Within r²SCAN+rVV10 on rescaled rev-vdW-DF2 geometries, outward diffusion of O at the Pd(100) surface (1.6 O atoms/nm², from its most stable site 2.15 to 4.3 Å deep to that up to 2.15 Å deep) (remark: not checked against measurements; not the effective barrier, as the route passes a lower minimum that would trap the atom) is found to have an energy of the saddle point relative to the starting site (without zero-point energy) of 0.82 eV.
Within r²SCAN+rVV10, the reaction W-O + H2S → W-SH + H-O of one molecule with one W-O bond in vitreous WO3 (at one 1.7 Å bond picked for a low product, with the attacked W bonded to 4 O, and the leaving O to 1 W) (remark: barely checked against measurements; a learned potential made the glass; its cells are open ones, with large voids; probably about 0.2 eV too low, to judge by coupled cluster on molecules; the search is unsure in glasses with a metal; the attacked bond doesn't fully break) is found to have a transition-state energy (relative to the free gas and the empty glass) of 0.44 eV.
CHF3 adsorbed on Si(111), with one Cl on each top Si atom (coverage 0.87 per nm², intact) was studied in HSE06-D3//r²SCAN+rVV10 (remark: not checked against measurements), where its adsorption energy (negative if bound) equals -0.14 eV.
Within ωB97M-V/SMD//B3LYP-D4 with no outer waters, [Rh(NH3)4(H2O)2]³⁺ in aqueous solution (octahedral structure, 2S + 1 = 1) is found to have a HOMO energy of -11.325 eV, a LUMO energy (may be a diffuse state) of 0.175 eV, a continuum solvation energy of -1867.8 kJ/mol and a dipole moment (about the center of mass) of 0.65 D.
Within DFT (r2SCAN), a regular Si-O bond near the interface of monoclinic HfO2(001) on amorphous SiO2 (0.6 Å into the amorphous SiO2 from interface 1, total charge 0, reaction: Si-O + NH3 → Si-NH2 + H-O) (remark: one path at one site in one model; the bonds that change differ from those named; not checked against measurements) is found to have an energy of the initial state relative to the neutral site alone and NH3 in the gas of -0.21 eV and an energy of the final state relative to the neutral site alone and NH3 in the gas of 0.12 eV.
an O vacancy near the interface of amorphous Al2O3 on monolayer MoS2 (6.2 Å into the amorphous Al2O3 from interface 1, at a site bonded to 3 Al) was studied in HSE06+D3(BJ) (remark: one site in one model; shallow levels aren't counted; a nearby site is lower; a lower state of another sort isn't counted; includes a wider rearrangement of the stack; a lower structure may be missing), where its stable charge across the gap of monolayer MoS2 equals 2 e.
Within hybrid DFT (HSE06), Al on Zr's site next to W on Hf's site in HfZrO4 (space group Pc) (an ordered alloy, in its lowest form at each charge) (remark: the supercell may bias an open shell's anisotropy; not checked against measurements) is found to have a change in formation energy at a hydrostatic volume change of -1.5% (charge 0) of -179 meV, a change in formation energy at a hydrostatic volume change of +1.5% (charge 0) of 156 meV, a change in formation energy at -2% biaxial strain in the (001) plane (charge 0) of -441 meV, a change in formation energy at -1% strain under uniaxial stress along [100] (charge 0) of -48 meV and a change in formation energy at +1% strain under uniaxial stress along [100] (charge 0) of 30 meV.
One Ne atom in amorphous Ta2O5 (at one cell's lowest site, centred 2.82 Å from the nearest atom of the undisturbed glass, closest contact Ne to O 2.83 Å) was studied in r²SCAN+rVV10 (remark: not checked against measurements; a learned potential made the glass), where its solution energy (from the free gas, negative if bound) equals -0.14 eV and its zero-point correction to the solution energy equals 0.02 eV.
Within r²SCAN+rVV10, CF2 on AlN(0001) with 75% of top Al sites capped by OH and 25% by H2O (adsorbed as the whole molecule, 1.00 per square nanometre) (remark: not checked against measurements; the slab has an unscreened polarization field; the surface is metastable, as it has a lower form; at best metastable, as a reacted form is lower in r2SCAN+rVV10) is found to have an adsorption energy (negative if bound) of -0.43 eV.
the wet-chemical step in which aqueous OH⁻ breaks the Si-Br bond on post-halogen-etch silicon (modeled as the cluster Si(SiH3)3-Br) (4 additional explicit water molecules, 1 M etchant, direct pathway without adduct formation) was studied in PBE0-D3(BJ)/SMD//B3LYP-D4 (remark: this method missed its lab check; no saddle was found, so a constrained structure stands in for it), where its Gibbs energy of the transition state relative to the separated reactants (Si-O forms, Si-Br breaks and H transfer, 25 °C) equals 35.8 kJ/mol.
Within optB88-vdW//rev-vdW-DF2, Al(CH3)2Cl* on Al–Ni-terminated NiAl(110) with 3.7 preadsorbed Cp groups per nm² (lateral cell area: 1.64 nm²) (remark: the same calculation in rev-vdW-DF2 missed its lab check on clean surfaces; the clean surface's cell may differ in width; it binds differently on the clean surface) is found to have a change in adsorption energy from the clean surface (positive if weaker) of 0.36 eV.
Within TASK on r²SCAN geometries, GaN (space group P63mc) doped with 2.7×10²¹ cm⁻³ Zr (6.25% of the Ga sublattice) (periodic charge-neutral doping, pristine r2SCAN lattice constants, SOC not included) (remark: not checked against measurements; dopant states pin the Fermi level, so the carrier count is an estimate) is found to have a mean energy of the third-lowest majority-spin Zr d level in the conduction band (above the valence band edge) of 5.32 eV, a bottom of the third-lowest majority-spin Zr d level in the conduction band (above the valence band edge) of 4.41 eV, a top of the third-lowest majority-spin Zr d level in the conduction band (above the valence band edge) of 6.30 eV, a filling of the third-lowest majority-spin Zr d level in the conduction band of 3 % and a share on Zr of the third-lowest majority-spin Zr d level in the conduction band of 48 %.